First-principles data

r2SCAN meta-GGA run on orthorhombic Ba₃Au₃Ag₂ (Cmcm, no. 63) finished: cell volume per atom = 30.1 A^3/atom